Simulation summary

Si [Fd-3m], silicon recoil atom, single 22.6 eV recoil along [-1 0.19 0] in a 144-atom cell at 0 K, 4-fold Si coordination, launched 47° from the vector to a bonded neighbour, initial line of flight passing 1.5 Å from the Si atom 4.3 Å ahead by r2SCAN molecular dynamics -> ΔE<sub>pot</sub> at 36.92 fs (relative to the pristine crystal) 12.35 eV, ΔE<sub>pot</sub> at 56.41 fs (relative to the pristine crystal) 13.76 eV, ΔE<sub>pot</sub> at 82.99 fs (relative to the pristine crystal) 17.77 eV
Si3N4, recoiling N atom, β-Si3N4 structure, off the threefold axes, bonded to 3 Si, 182-atom cell at 0 K, kicked about 3° off [10-10], 74° from pointing at a bonded neighbour, on a line that passes 0.2 Å from the N atom 4.2 Å ahead, one trajectory after a recoil of 20.6 eV by DFT (r2SCAN) (remark: not checked against measurements) -> maximum potential energy along the trajectory relative to the perfect crystal 17.35 eV
SiGe [F-43m], recoiling Ge atom, bonded to 4 Si, 144-atom cell at 0 K, kicked along [0.75 0.4 1], 54° from pointing at a bonded neighbour, on a line that passes 1.3 Å from the Ge atom 3.7 Å ahead, one trajectory after a recoil of 24.8 eV by r2SCAN molecular dynamics -> ΔE<sub>pot</sub> at 59.01 fs (relative to the pristine crystal) 11.05 eV, ΔE<sub>pot</sub> at 88.58 fs (relative to the pristine crystal) 14.18 eV, ΔE<sub>pot</sub> at 132.72 fs (relative to the pristine crystal) 18.33 eV, ΔE<sub>pot</sub> at 199.98 fs (relative to the pristine crystal) 17.76 eV, ΔE<sub>pot</sub> at 295.57 fs (relative to the pristine crystal) 17.59 eV, ΔE<sub>pot</sub> at 444.6 fs (relative to the pristine crystal) 14.49 eV
Al2O3, recoiling Al atom, corundum structure, bonded to 6 O, 190-atom cell at 0 K, kicked about 3° off [10-10], 37° from pointing at a bonded neighbour, on a line that passes 0.6 Å from the Al atom 2.7 Å ahead, one trajectory after a recoil of 88.7 eV by r2SCAN molecular dynamics -> ΔE<sub>pot</sub> at 3.13 fs (relative to the pristine crystal) 9.30 eV, ΔE<sub>pot</sub> at 4.98 fs (relative to the pristine crystal) 20.65 eV, ΔE<sub>pot</sub> at 7.53 fs (relative to the pristine crystal) 32.53 eV, ΔE<sub>pot</sub> at 10.54 fs (relative to the pristine crystal) 40.55 eV, ΔE<sub>pot</sub> at 16.41 fs (relative to the pristine crystal) 27.52 eV, ΔE<sub>pot</sub> at 24.19 fs (relative to the pristine crystal) 47.58 eV